Calculated properties

AgRhTe₂ (No. 160) by DFT-r2SCAN => volumetric mass density 7.69 g cm⁻³, energy relative to competing phases 92 meV atom⁻¹, cohesive energy per atom 3.47 eV/atom, N(E_F) 0.11 per eV per atom